{"compound": "WAl", "space_group": "Cmmm", "method": "PET-OMAD-S (machine-learned potential)", "K_0 [GPa]": 202}
{"compound": "ordered In0.75Al0.25As", "space_group": "Pmm2", "method": "r2SCAN+D3(BJ)", "K_0 [GPa]": 65}